Task: estimate the r2SCAN+rVV10 result for BiGa3Te2 (I4/mmm, No. 139).
Answer: bulk elastic modulus 56 GPa

Task: estimate the the study of adsorption in the RPA (on RPBE's orbitals and structures) result for CaNi2Si2 (001) (I4/mmm, No. 139).
Answer: RPA energy of atop CO relative to its most stable non-atop site 0.70 eV

Q: What does DFT (r2SCAN) give for Cs2LiVO4 (Cmc2_1, No. 36)?
A: The ε_STH − ε_VBM is 1.33 eV and the stabilisation energy of the self-trapped hole relative to the delocalised hole is 0.54 eV.

Q: What does hybrid DFT (HSE06) give for Rh2O3(II)-type In2O3?
A: The computed lowest direct bandgap is 2.53 eV.
In experiments on In2O3 (bixbyite, Ia-3), the band gap is 2.9 eV.

Task: estimate the the study of a defect in HSE06 (with r2SCAN+rVV10's lattice and size correction) result for N on C's site in C6O2F4 (P21/c).
Answer: dopant donor level below the CBM (HSE06) 2.14 eV

Q: What does DFT (r2SCAN) give for NiGeO3 (10-17) (R-3, No. 148)?
A: The surface formation energy is 1.24 J/m².

Task: estimate the DFT (r2SCAN) result for Ba3Ga5 (10-14) (P6_3/mmc, No. 194).
Answer: surface formation energy 0.59 J/m²

Task: estimate the hybrid DFT (HSE06) result for CaMnTeO6 (P312, No. 149).
Answer: heat of formation -1.82 eV atom⁻¹

Q: What does DFT (r2SCAN) give for NdIO5 (C2/c, No. 15) (remark: 4f moments left out)?
A: The net spin moment is 0.00 μB per atom.

Q: What does DFT (r2SCAN) give for the F interstitial in VMoC (P3m1, No. 156)?
A: The binding energy of an extra fluorine atom to the host lattice is 0.64 eV, the relaxation volume of one F interstitial is 10.2 Å³ and the difference in total cell magnetic moment (with minus without one interstitial F atom) is 0.00 μB.

Q: What does r2SCAN+U give for ZnCoFe4O8 (F-43m, No. 216)?
A: The formation energy of a surface O vacancy is 3.03 eV.

Q: What does hybrid DFT (HSE06) give for YAl3N4 (Cm, No. 8)?
A: The computed lowest direct bandgap is 4.28 eV and the computed band gap with SOC is 3.70 eV.